We ran HSE on arsenic at the selenium position (As<sub>Se</sub>) (next to 3 Sn) in SnHfSe<sub>4</sub> (P-3m1) (1 in 16) and found that its theoretical highest occupied to lowest unoccupied eigenvalue gap is 0.000 eV.

We ran PBEsol+SOC on Fe substituting for Al (site 3 of 3) in In3Al3P5Sb (Pm) (1 in 6) (remark: doubtful: the moment doesn't fit the electron count, so bands are partly filled on this k-mesh) and found that its theoretical highest occupied to lowest unoccupied eigenvalue gap is 0.000 eV.

When Ir substituting for Ga in rock-salt GaN (Fm-3m) (1 in 27) is calculated with DFT-LDA, the theoretical highest occupied to lowest unoccupied eigenvalue gap is 0.000 eV.

We ran HSE on lithium at the germanium position (Li<sub>Ge</sub>) in chalcopyrite cadmium germanium diarsenide (25% Li) and found that its theoretical highest occupied to lowest unoccupied eigenvalue gap is 0.000 eV.

We ran HSE on a neutral oxygen monovacancy (V<sub>O</sub>) (site 3 of 7) in CuGd<sub>2</sub>S<sub>2</sub>Te<sub>2</sub>O<sub>14</sub> (P-1) (42-atom cell) and found that its theoretical highest occupied to lowest unoccupied eigenvalue gap is 3.637 eV, its total magnetization of the cell is 30 μB and its largest atomic spin magnetic moment is 6.936 μB.

We ran TPSS on a neutral tin-on-sulfur antisite (Sn<sub>S</sub>) (3-fold site) in a sheet of ditin trisulfide (30-atom cell) and found that its theoretical highest occupied to lowest unoccupied eigenvalue gap is 0.197 eV.

We ran HSE on molybdenum at the copper position (Mo<sub>Cu</sub>) in cubic cuprous nitride (1 in 24) and found that its theoretical highest occupied to lowest unoccupied eigenvalue gap is 0.108 eV and its total magnetization of the cell is 1 μB.

When hafnium at the copper position (Hf<sub>Cu</sub>) (site 2 of 2) in ZnCu<sub>2</sub>GeTe<sub>4</sub> (I-4) (1 in 8) is calculated with GGA-PBEsol, the theoretical highest occupied to lowest unoccupied eigenvalue gap is 0.000 eV.

We ran HSEsol on Al<sub>6</sub>GaN<sub>3</sub>P<sub>4</sub> (R3m) and found that its theoretical highest occupied to lowest unoccupied eigenvalue gap is 0.137 eV.

We ran rSCAN on Ag substituting for Hg in HgP2 (P63/mmc) (25% Ag) and found that its theoretical highest occupied to lowest unoccupied eigenvalue gap is 0.000 eV.

We ran r²SCAN on tin at the gallium position (Sn<sub>Ga</sub>) in Ga<sub>2</sub>Ru<sub>3</sub>La<sub>5</sub> (I2<sub>1</sub>3) (1 in 8) and found that its theoretical highest occupied to lowest unoccupied eigenvalue gap is 0.000 eV.

When tetradymite-type Bi2Te2Se (R-3m) is calculated with DFT-LDA, the theoretical highest occupied to lowest unoccupied eigenvalue gap is 0.038 eV.

When gallium at the vanadium position (Ga<sub>V</sub>) in indium orthovanadate-V (1 in 4) is calculated with GW (G₀W₀@r2SCAN), the theoretical highest occupied to lowest unoccupied eigenvalue gap is 0.958 eV.

When Bi substituting for Se (site 4 of 4) in In3Ga5Se4S4 (P3m1) (1 in 12) is calculated with SCAN+rVV10, the theoretical highest occupied to lowest unoccupied eigenvalue gap is 0.000 eV.

We ran TM on phosphorus at the nitrogen position (P<sub>N</sub>) (site 3 of 8) in ordered YSc<sub>2.5</sub>In<sub>0.5</sub>N<sub>4</sub> (R3m) (1 in 24) and found that its theoretical highest occupied to lowest unoccupied eigenvalue gap is 0.000 eV.

When ordered InGaS<sub>1.5</sub>Se<sub>1.5</sub> (R3) is calculated with DFT-LDA, the theoretical highest occupied to lowest unoccupied eigenvalue gap is 0.000 eV.

When L12 SnPd<sub>3</sub> is calculated with LAK, the theoretical highest occupied to lowest unoccupied eigenvalue gap is 0.000 eV.

When lutetium at the zirconium position (Lu<sub>Zr</sub>) in Zr<sub>2</sub>FeAgF<sub>11</sub> (C2/m) (1 in 4) is calculated with MN15, the theoretical highest occupied to lowest unoccupied eigenvalue gap is 1.507 eV, the total magnetization of the cell is 9 μB and the largest atomic spin magnetic moment is 4.119 μB.

We ran GGA-PBEsol on bismuth at the titanium position (Bi<sub>Ti</sub>) in titanium(II) sulfide (I4<sub>1</sub>md) (1 in 18) and found that its theoretical highest occupied to lowest unoccupied eigenvalue gap is 0.000 eV.

We ran GGA-PBEsol on bismuth at the germanium position (Bi<sub>Ge</sub>) (site 1 of 3) in Ge<sub>5</sub>Si<sub>7</sub> (P2) (1 in 10) and found that its theoretical highest occupied to lowest unoccupied eigenvalue gap is 0.000 eV.

When Li substituting for Cd (site 2 of 3) in Cd5HgSSe5 (R3) (1 in 10) is calculated with HSE, the theoretical highest occupied to lowest unoccupied eigenvalue gap is 0.000 eV.

We ran HSE on Ti substituting for Mo in wolframite-type NiMoO4 (P2/c) (1 in 8) (remark: not the ground state) and found that its theoretical highest occupied to lowest unoccupied eigenvalue gap is 1.115 eV, its total magnetization of the cell is 14 μB and its largest atomic spin magnetic moment is 1.715 μB.

We ran GW (G₀W₀@r2SCAN) on molybdenum at the silicon position (Mo<sub>Si</sub>) in tribarium silicate (I4/mcm) (1 in 4) and found that its theoretical highest occupied to lowest unoccupied eigenvalue gap is 1.837 eV.

When O substituting for P in In7P3As4 (R3) (1 in 6) is calculated with vdW-DF-cx, the theoretical highest occupied to lowest unoccupied eigenvalue gap is 0.000 eV.